DFT results

compound & space group & method & volume [Å³ per atom] \\
\hline
ordered SbTe$_{0.5}$S$_{2.5}$ & Pmmn, no. 59 & r²SCAN+rVV10 & 26.5 \\